| Crystal | System | Functional | Remark | Formation energy from bulk rutile (P42/mnm) and free H2O molecules at 0 K [meV per cation] |
|---|---|---|---|---|
| freestanding (100)-oriented rutile GeO2 (P42/mnm) film 6 cation layers thick | 2×2 lateral supercell (A = 51 Å²), top and bottom surfaces each carrying 5 H2O | one-shot HSE06 on r²SCAN+rVV10 orbitals and geometries | not checked against measurements | -60.4 |